- gas-phase dissociative electron attachment e⁻ + TeH(SMe) → Te(SMe)⁻ + H: ωB97M-V//ωB97X-D3(BJ) (remark: not checked against measurements) thermochemical threshold Eth(0 K) 0.61 eV
- dried amorphous SiO2, with strained, exposed Si and 1.4 free OH per nm², HfCl4 adsorbed on a full inhibitor layer of aniline (bound by aniline → C6H6N* + H*; 1.4 per nm²), 1.45 nm² cell, gas at 10 Pa: transition-state theory on ωB97M-V//r²SCAN+rVV10 (remark: not checked against measurements; one patch of a glass that a learned potential made; the slab has a lower form; with estimated vibrations) common logarithm of the fraction of sites occupied by the intact molecule at equilibrium at 250 °C, disregarding reactions -0.8